First-principles data

GaAl$_{6}$Sb$_{7}$ in I$\bar{4}$m2
functional: r2SCAN+rVV10
magnetic moment per atom: 0.00 μB per atom